A (0 1 0)-oriented surface of WTi (#65) (film 6.8 angstroms in thickness) was studied in GGA-PBEsol (remark: doubtful: it includes the strain energy of another functional's geometry), where its surface energy per unit area equals 2.89 J m⁻².
Within r²SCAN+D3(BJ), carbon on the nitrogen site (C$_{N}$) in HfNCl (#166) (+1.6% biaxial strain in the (0001) plane (indexed on the ordered cell), 1 in 8) is found to have a M$_{tot}$ per cell of 1 μB and a maximum atom-resolved spin moment of 0.418 μB.